Computed values

With r2SCAN+rVV10, we obtain for a short-circuited TaN(111)/Hf0.5Zr0.5O2(001)/TaN(111) capacitor with a polar Pca2_1 film and Ta-terminated electrodes (4 cation planes thick, ordered alloy, rock-salt TaN strained to fit the film, abrupt single-domain model, polarization counted from cubic fluorite, at the interface that the polarization points away from) (remark: not checked against measurements; an electrode reconstructed) an areal density of contacts from the film's O to the electrode's Ta of 22.7 per nm², a shortest length of contacts from the film's O to the electrode's Ta of 2.11 Å, a mean length of contacts from the film's O to the electrode's Ta of 2.18 Å, an areal density of contacts from the film's Zr to the electrode's Ta of 11.4 per nm², a shortest length of contacts from the film's Zr to the electrode's Ta of 2.96 Å and a mean length of contacts from the film's Zr to the electrode's Ta of 3.36 Å.